compound & space group & case & measured & method & result \\
\hline
Ti$_2$ZnSn (110) surface & Pmmm & 7.1 Å film & - & GGA-PBE & γ$_{surf}$ 1.31 J m⁻² \\
NbWS$_3$Te & P3m1 & Se on the S site (site 1 of 3), 1 in 12 & - & PBE+D3(BJ) & substitution energy E$_{sub}$ 0.59 eV \\
TiNbCN & P3m1 & W substituting for Ti, 1 in 9 & - & LDA & a-axis lattice constant 2.983 angstrom; length of lattice vector c 5.212 angstrom; ⟨d$_{NN}$⟩ (dopant site, 6-fold coordination) 2.126 angstrom; atomic volume change ΔΩ/Ω$_0$ 0.148 % \\
MgO & I4/mmm & P on the O site, under +0.8% of biaxial strain in the (001) plane, 1 in 27 & undoped MgO (rocksalt, Fm-3m): band gap = 7.77 eV (300 K) & LDA & calculated maximum bandgap in the neighbourhood of the Fermi energy 2.378 eV; calculated HOMO-LUMO gap 0.000 eV \\
Pb$_3$ZrTi$_2$O$_9$ & Cm & - & - & r2SCANh & calculated maximum bandgap in the neighbourhood of the Fermi energy 3.236 eV; calculated HOMO-LUMO gap 3.236 eV \\
EuZn$_2$P$_2$ (11$\bar{2}$0) surface & P$\bar{3}$m1 & 6.0 Å film & - & GGA-PBEsol & calculated E$_{gap}$ 0.00 eV \\
Hf$_2$ZrS$_6$ & C2/m & atomically thin sheet, 1 layer & - & PBE+D3(BJ) & calculated E$_{gap}$ 1.15 eV \\
ScIn$_2$Cu$_3$O$_6$ & C2/m & - & - & LDA+U & effective mass of electrons 0.47 m₀ \\